Simulation summary

rev-vdW-DF2 on r2SCAN+rVV10 geometries run on porous methylated silica glass (SiCOH) containing two CH3 groups per three Si (modeled by Si27C18O45H54), one N2 molecule, at the migration bottleneck of one glass model, centred 2.82 Å from the nearest atom before gas insertion, tightest contact 2.87 Å from guest N to host H (remark: not checked against measurements; the glass is a bond-switching model; a lower path may be missing; the top is approximate, as no saddle converged) finished: E_TS − E_gas for permeation (TS: highest point of the easiest path through the glass, gas: free-gas reference state) = -0.11 eV, diffusion activation energy E_D (maximum along the most favourable pathway through the glass, measured from the most stable site) = 0.09 eV